Task: estimate the DFT (r2SCAN) result for a Bi-for-W substitution in AlWO4 (#12) (1 in 8).
Answer: energy of substitution 5.76 eV

Q: What does MS-B86bl give for a P-for-C substitution (site 1 of 3) in Nb6C3N (#146) (1 in 12) (remark: doubtful: it includes the strain energy of another functional's geometry)?
A: The energy of substitution is 1.17 eV.

Task: estimate the hybrid DFT (HSE06) result for an As-for-O substitution in SrBa2SeO6 (#225) (1 in 24) (remark: doubtful: it includes the strain energy of another functional's geometry).
Answer: energy of substitution 6.98 eV

Task: estimate the MACE-MPA-0+D3(BJ) (machine-learned potential) result for a Pb-for-Sn substitution in SnCu2MgTe4 (#121) (1 in 4).
Answer: energy of substitution 0.65 eV

Task: estimate the DFT (PBEsol) result for F substituting for C (6-fold site) in Nb2VCN2 (P3m1) (1 in 8).
Answer: energy of substitution -0.96 eV

Q: What does DFT (PBEsol) give for a Pd-for-Rh substitution in GaRh2Hf (#123) (1 in 16)?
A: The energy of substitution is 0.69 eV.

Task: estimate the DFT (r2SCAN) result for a Hf-for-Ti substitution (site 1 of 2) in MoNbTi6C4 (#160) (1 in 12).
Answer: energy of substitution 0.14 eV

Q: What does MS-PBEl give for Pt substituting for Cd in stannite Cu2CdSiTe4 (I-42m) (1 in 4) (remark: doubtful: it includes the strain energy of another functional's geometry)?
A: The energy of substitution is 1.08 eV.

Task: estimate the DFT (r2SCAN) result for Pb substituting for Lu in LiLuC2O6 (R-3) (1 in 4).
Answer: energy of substitution 7.71 eV

Task: estimate the rVV10 result for a Ni-for-In substitution (3-fold site) in In3Se4 (#166) (1 in 12) (remark: doubtful).
Answer: energy of substitution 1.20 eV

Task: estimate the hybrid DFT (HSE06) result for an Y-for-La substitution in Rh2LaP2 (#67) (1 in 6).
Answer: energy of substitution 0.22 eV

Task: estimate the DFT (r2SCAN) result for a Hg-for-Cd substitution (site 4 of 4) in Zn4Cd4SSe7 (#6) (1 in 8).
Answer: energy of substitution 1.05 eV

Task: estimate the PET-MAD-S 1.6 (machine-learned potential) result for S substituting for P (site 1 of 8) in In3Al5P8 (R3m) (1 in 24).
Answer: energy of substitution -0.53 eV

Task: estimate the HSE06+D3(BJ) result for a P-for-S substitution (site 1 of 8) in NbZrHf2S8 (#156) (1 in 24).
Answer: energy of substitution 3.02 eV

Task: estimate the r²SCAN+D3(BJ) result for a Bi-for-Se substitution (next to 3 Zr) in ZrHfS2Se2 (#10) (1 in 8) (remark: doubtful).
Answer: energy of substitution 2.88 eV

Task: estimate the SCAN+rVV10 result for a Cr-for-vanadium substitution in tetragonal scheelite bismuth vanadate (1 in 4) (remark: doubtful: it includes the strain energy of another functional's geometry).
Answer: energy of substitution 2.98 eV

Task: estimate the DFT (r2SCAN) result for Li substituting for Cu in CuAl7 (P4/mmm) (1 in 4).
Answer: energy of substitution 0.00 eV

Q: What does optPBE-vdW give for S substituting for O (2-fold site) in ZnP2O4H4 (Pmma) (1 in 16) (remark: doubtful: it includes the strain energy of another functional's geometry)?
A: The energy of substitution is 2.89 eV.

Q: What does DFT (PBEsol) give for a Li-for-Zn substitution in silver tetraiodozincate (#31) (1 in 4)?
A: The energy of substitution is -0.34 eV.

Q: What does r²SCAN+rVV10 give for a Br-for-N substitution in copper(I) tetracyanoborate (#215) (1 in 16) (remark: doubtful: the cell isn't fully relaxed)?
A: The energy of substitution is 3.24 eV.

Q: What does DFT (PBEsol) give for an Al-for-Hg substitution in copper(I) tetraiodomercurate(II) (#111) (1 in 4)?
A: The energy of substitution is 0.01 eV.

Q: What does DFT (PBEsol) give for an Al-for-Zn substitution (site 2 of 3) in Zn4PdPt3Ca2 (#21) (1 in 12) (remark: doubtful: it relaxed to a cell whose proportions differ from the given one's by over 8%)?
A: The energy of substitution is -0.86 eV.

Task: estimate the BEEF-vdW result for Ga substituting for Ge in Ag2ZnGeTe4 (I-4) (1 in 4) (remark: doubtful: it includes the strain energy of another functional's geometry).
Answer: energy of substitution -0.46 eV

Task: estimate the hybrid DFT (HSE06) result for a Se-for-N substitution in GaZnNO (#29) (1 in 8) (remark: doubtful: the k-mesh, or the interpolation on it, may be too coarse).
Answer: energy of substitution 2.32 eV